According to MVS, trigonal SnSeS in P3m1, #156 ((2,2) superlattice) has an electron effective mass of 0.39 electron masses. At the DFT-HSE06 level, tetragonal TiO2 (titanium dioxide) in I41/amd, #141 shows an electron effective mass of 0.91 electron masses. In experiments on TiO2 (anatase, I41/amd), the electron mass is 1 m_e (approximate). According to r2SCAN-L, CsTlNiSe2 in Imm2 has an electron effective mass of 0.67 electron masses. At the DFT-PBEsol level, SrCaGe2O6 in Pmma (2 + 2 superlattice) shows an electron effective mass of 0.17 electron masses. At the DFT (LDA) level, trigonal BaSrMg2P2H2 in P3m1, #156 ((1,1) superlattice) shows an electron effective mass of 0.37 electron masses. According to DFT-r2SCAN, hexagonal BiInO3 (bismuth indate) in P63/mmc, #194 has an electron effective mass of 0.44 electron masses. At the DFT-r2SCAN level, tetragonal Cd2SiGeN4 in I-4, #82 ((1,1) superlattice) shows an electron effective mass of 0.22 electron masses. At the DFT (LDA) level, tetragonal Ba2HFI2 in P-4m2, #115 ((1,1) superlattice) (remark: doubtful) shows an electron effective mass of 0.46 electron masses. At the DFT-PBEsol level, rhombohedral SrAsH in R3m, #160 shows an electron effective mass of 0.34 electron masses. According to DFT-PBEsol, orthorhombic Sc2SeSF2 in Pmm2, #25 ((3,3) superlattice) has an electron effective mass of 0.46 electron masses. At the DFT-PBEsol level, tetragonal LaYZn2As2O2 in P4mm, #99 ((1,1) superlattice) shows an electron effective mass of 0.23 electron masses. At the WC level, monoclinic AgAuGeO2 in C2/c, #15 shows an electron effective mass of 0.30 electron masses. At the mBJ level, orthorhombic PbSn2S2Se in Cmc21, #36 shows an electron effective mass of 0.31 electron masses. According to HLE17, tetragonal Cu2CdGeS4 (copper cadmium germanium sulfide) in I-42m, #121 has an electron effective mass of 0.22 electron masses. At the DFT (LDA) level, monoclinic K2CAs2 in C2/m, #12 (remark: doubtful) shows an electron effective mass of 1.23 electron masses. According to DFT-HSE06, orthorhombic ordered MgSe0.5S0.5 in Pca21, #29 ((2,2) superlattice) has an electron effective mass of 0.23 electron masses. At the DFT-r2SCAN level, YScN2 in P4/nmm (2 + 2 superlattice) (remark: doubtful) shows an electron effective mass of 0.23 electron masses. According to optB88-vdW, monoclinic ZrPtSSe3 in Cm, #8 has an electron effective mass of 0.49 electron masses. At the DFT-r2SCAN level, monoclinic K2ZrTiO6 in Cm, #8 ((1,1) superlattice) shows an electron effective mass of 1.67 electron masses. At the DFT-PBEsol level, trigonal K6OSe2 in P-3m1, #164 shows an electron effective mass of 0.29 electron masses. At the DFT-PBEsol level, BeAlGaTe4 in P1 (2 + 2 superlattice) shows an electron effective mass of 0.37 electron masses. At the DFT-PBEsol level, monoclinic Hg2Mg4S2Te3Se in Cm, #8 (remark: doubtful: the gap is so narrow that the bands may be inverted) shows an electron effective mass of 0.06 electron masses. At the DFT-r2SCAN level, orthorhombic Sr2SiGeO6 in Pmma, #51 ((2,2) superlattice) shows an electron effective mass of 0.27 electron masses. At the DFT-r2SCAN level, rhombohedral HfTiFe3As2 in R3m, #160 ((1,1) superlattice) shows an electron effective mass of 1.31 electron masses.